| crystal | space group | functional | remark | Sr5CdO6–Ba5CdO6 mixing energy (Pmmm endmembers as reference) [meV atom⁻¹] |
|---|---|---|---|---|
| Ba2Sr3CdO6 | Pmm2 | PBEsol | doubtful: the cell and its end members may not have kept one structure | 13.39 |